Simulation summary

We ran r2SCAN on BaAl3Ge2 in C2/m and found that its mean Bader basin volume (Ba) is 28.4 Å³, its mean Bader basin volume (Al) is 13.8 Å³ and its mean Bader basin volume (Ge) is 35.5 Å³. When YTaRh₂Sb₂ in No. 31 is calculated with r2SCAN, the mean Bader basin volume (Y) is 15.2 Å³, the mean Bader basin volume (Ta) is 15.9 Å³, the mean Bader basin volume (Rh) is 21.6 Å³ and the mean Bader basin volume (Sb) is 26.3 Å³. We ran r2SCAN+rVV10 on CdFeCl₁₄ in No. 1 and found that its mean Bader basin volume (Cd) is 18.0 Å³, its mean Bader basin volume (Fe) is 11.1 Å³ and its mean Bader basin volume (Cl) is 29.2 Å³. When W₂Ir₅Pd in No. 38 is calculated with r2SCAN, the mean Bader basin volume (W) is 12.3 Å³, the mean Bader basin volume (Ir) is 15.6 Å³ and the mean Bader basin volume (Pd) is 13.5 Å³. We ran r2SCAN on Mo₄Rh₃Ir₂ in No. 12 and found that its mean Bader basin volume (Mo) is 13.0 Å³, its mean Bader basin volume (Rh) is 14.9 Å³ and its mean Bader basin volume (Ir) is 17.1 Å³. When BaGa₂Cl₈ in No. 13 is calculated with r2SCAN+rVV10, the mean Bader basin volume (Ba) is 26.6 Å³, the mean Bader basin volume (Ga) is 10.8 Å³ and the mean Bader basin volume (Cl) is 33.2 Å³. When CsNp(SO4)2 in P21/c is calculated with r2SCAN+U, the mean Bader basin volume (Cs) is 34.7 Å³, the mean Bader basin volume (Np) is 18.3 Å³, the mean Bader basin volume (S) is 3.4 Å³ and the mean Bader basin volume (O) is 15.3 Å³. When GaTiTaO₆ in No. 102 is calculated with r2SCAN, the mean Bader basin volume (Ga) is 7.0 Å³, the mean Bader basin volume (Ti) is 6.8 Å³, the mean Bader basin volume (Ta) is 8.9 Å³ and the mean Bader basin volume (O) is 12.2 Å³. We ran r2SCAN on ScCu₅Sn₂ in No. 123 and found that its mean Bader basin volume (Sc) is 11.0 Å³, its mean Bader basin volume (Cu) is 14.1 Å³ and its mean Bader basin volume (Sn) is 20.5 Å³. We ran r2SCAN on Nb14WFe in Cmmm and found that its mean Bader basin volume (Nb) is 17.3 Å³, its mean Bader basin volume (W) is 20.8 Å³ and its mean Bader basin volume (Fe) is 15.9 Å³. We ran r2SCAN on Zn(N3)2 in C2 and found that its mean Bader basin volume (Zn) is 11.4 Å³ and its mean Bader basin volume (N) is 14.4 Å³. We ran r2SCAN on Pd₈SbAs₂ in No. 12 and found that its mean Bader basin volume (Pd) is 16.5 Å³, its mean Bader basin volume (Sb) is 18.3 Å³ and its mean Bader basin volume (As) is 13.8 Å³. When BaIn₈ in No. 139 is calculated with r2SCAN, the mean Bader basin volume (Ba) is 28.2 Å³ and the mean Bader basin volume (In) is 28.7 Å³. When La₅Ga₄ in No. 12 is calculated with r2SCAN, the mean Bader basin volume (La) is 27.5 Å³ and the mean Bader basin volume (Ga) is 30.0 Å³. When LaCoGa in P21/c is calculated with r2SCAN, the mean Bader basin volume (La) is 23.3 Å³, the mean Bader basin volume (Co) is 17.2 Å³ and the mean Bader basin volume (Ga) is 21.6 Å³. We ran r2SCAN on Y₂RuZn₂ in No. 71 and found that its mean Bader basin volume (Y) is 17.2 Å³, its mean Bader basin volume (Ru) is 28.3 Å³ and its mean Bader basin volume (Zn) is 19.1 Å³. When SrPdTl₂ in No. 63 is calculated with r2SCAN, the mean Bader basin volume (Sr) is 20.3 Å³, the mean Bader basin volume (Pd) is 23.6 Å³ and the mean Bader basin volume (Tl) is 29.8 Å³. When NiPdO₃ in No. 148 is calculated with r2SCAN+U, the mean Bader basin volume (Ni) is 8.8 Å³, the mean Bader basin volume (Pd) is 10.9 Å³ and the mean Bader basin volume (O) is 10.6 Å³. We ran r2SCAN on CuCrZrSe₄ in No. 74 and found that its mean Bader basin volume (Cu) is 15.3 Å³, its mean Bader basin volume (Cr) is 11.0 Å³, its mean Bader basin volume (Zr) is 13.3 Å³ and its mean Bader basin volume (Se) is 28.4 Å³. We ran r2SCAN on NaBaIr in R-3m and found that its mean Bader basin volume (Na) is 54.1 Å³, its mean Bader basin volume (Ba) is 38.7 Å³ and its mean Bader basin volume (Ir) is 26.7 Å³. We ran r2SCAN on PtAu₄Zn₅ in No. 123 and found that its mean Bader basin volume (Pt) is 18.9 Å³, its mean Bader basin volume (Au) is 19.8 Å³ and its mean Bader basin volume (Zn) is 11.1 Å³. When Y₂IrZn in No. 225 is calculated with r2SCAN, the mean Bader basin volume (Y) is 15.2 Å³, the mean Bader basin volume (Ir) is 32.0 Å³ and the mean Bader basin volume (Zn) is 21.3 Å³. We ran r2SCAN on YNi₃Al₂ in No. 191 and found that its mean Bader basin volume (Y) is 15.2 Å³, its mean Bader basin volume (Ni) is 19.2 Å³ and its mean Bader basin volume (Al) is 7.6 Å³. When Ca₂Al₃O₅(OH)₃ in No. 64 is calculated with r2SCAN, the mean Bader basin volume (Ca) is 11.9 Å³, the mean Bader basin volume (Al) is 3.6 Å³, the mean Bader basin volume (O) is 16.9 Å³ and the mean Bader basin volume (H) is 1.9 Å³. We ran r2SCAN on Ba₃Ga₃Si in No. 44 and found that its mean Bader basin volume (Ba) is 32.1 Å³, its mean Bader basin volume (Ga) is 32.7 Å³ and its mean Bader basin volume (Si) is 29.3 Å³. We ran r2SCAN on LaRhIn₃ in No. 62 and found that its mean Bader basin volume (La) is 24.9 Å³, its mean Bader basin volume (Rh) is 22.1 Å³ and its mean Bader basin volume (In) is 24.4 Å³. We ran r2SCAN+rVV10 on LaPdBr in P-3m1 and found that its mean Bader basin volume (La) is 22.4 Å³, its mean Bader basin volume (Pd) is 24.5 Å³ and its mean Bader basin volume (Br) is 40.4 Å³. When CdReO₄Br in No. 12 is calculated with r2SCAN, the mean Bader basin volume (Cd) is 15.9 Å³, the mean Bader basin volume (Re) is 12.3 Å³, the mean Bader basin volume (O) is 18.0 Å³ and the mean Bader basin volume (Br) is 39.1 Å³. When Fe₂Ni₅Rh in No. 55 is calculated with r2SCAN, the mean Bader basin volume (Fe) is 10.1 Å³, the mean Bader basin volume (Ni) is 11.1 Å³ and the mean Bader basin volume (Rh) is 15.0 Å³. When BaPdSnGe2 in I4mm is calculated with r2SCAN, the mean Bader basin volume (Ba) is 25.9 Å³, the mean Bader basin volume (Pd) is 22.2 Å³, the mean Bader basin volume (Sn) is 26.4 Å³ and the mean Bader basin volume (Ge) is 21.9 Å³. We ran r2SCAN on YPt₆Ga in No. 123 and found that its mean Bader basin volume (Y) is 12.0 Å³, its mean Bader basin volume (Pt) is 17.7 Å³ and its mean Bader basin volume (Ga) is 10.4 Å³. We ran r2SCAN on SrCaCuGa in No. 38 and found that its mean Bader basin volume (Sr) is 22.8 Å³, its mean Bader basin volume (Ca) is 17.8 Å³, its mean Bader basin volume (Cu) is 32.5 Å³ and its mean Bader basin volume (Ga) is 37.0 Å³.